Simulation summary

## tetragonal TaFePt2 in I4/mmm, #139
MACE-MPA-0 (machine-learned potential) results
bulk modulus B0: 250 GPa

## trigonal Ir2Co2PbGeO12 in P31m, #157
MACE-MPA-0 (machine-learned potential) results
bulk modulus B0: 86 GPa

## rhombohedral MnFe2Ni2 in R-3m, #166
MEAM (force field) results
bulk modulus B0: 164 GPa

## orthorhombic AgPd7Al in Imm2, #44
EAM (force field) results
bulk modulus B0: 164 GPa

## cubic AuAg3In8 in Pm-3m, #221
PBEsol results
bulk modulus B0: 59 GPa

## YPdBC in P4/nmm
PBEsol results
bulk modulus B0: 167 GPa

## orthorhombic SrGeOSe2 in P212121, #19
SevenNet-l3i5+D3(BJ) (machine-learned potential) results
bulk modulus B0: 22 GPa

## orthorhombic MnFe3Co4Ni8 in Pmm2, #25
MACE-MPA-0 (machine-learned potential) results
bulk modulus B0: 187 GPa

## hexagonal HfV6Sn6 in P6/mmm, #191
PET-MAD-S 1.6 (machine-learned potential) results
bulk modulus B0: 114 GPa

## monoclinic GaAlPSb in Cm, #8
MACE-MPA-0 (machine-learned potential) results
bulk modulus B0: 68 GPa

## KBaSb in F-43m
PBEsol results
bulk modulus B0: 21 GPa

## tetragonal Mn2Zr2CGe2 in I4/mmm, #139
PBEsol results
bulk modulus B0: 178 GPa

## orthorhombic In2AlGa2P3S3 in Pmm2, #25
PBEsol results
bulk modulus B0: 47 GPa

## monoclinic Zr3S2Se4 in C2/m, #12
SevenNet-0+D3(BJ) (machine-learned potential) results
bulk modulus B0: 30 GPa

## cubic Fr2NaAlCl6 in Fm-3m, #225
PET-MAD-S 1.6 (machine-learned potential) results
bulk modulus B0: 25 GPa

## monoclinic MoWNi4Si6 in Pm, #6
PET-OMat-S (machine-learned potential) results
bulk modulus B0: 180 GPa

## HfFe5 in F-43m
PBEsol results
bulk modulus B0: 189 GPa

## cubic ScHfIrCo in F-43m, #216
PBEsol results
bulk modulus B0: 173 GPa

## rhombohedral Ti2Si5C7 in R3m, #160
PBEsol results
bulk modulus B0: 202 GPa

## tetragonal CaMgY2 in P4/mmm, #123
MACE-MPA-0 (machine-learned potential) results
bulk modulus B0: 34 GPa

## monoclinic MgTi5N6 in C2/m, #12
PBEsol results
bulk modulus B0: 276 GPa

## BaSrPtZn in R3m
SevenNet-0 (machine-learned potential) results
bulk modulus B0: 17 GPa

## orthorhombic Fe3N2 in Pnma, #62
SevenNet-l3i5 (machine-learned potential) results
bulk modulus B0: 190 GPa

## tetragonal Cd5Hg3Te8 in P-4, #81
PBEsol results
bulk modulus B0: 41 GPa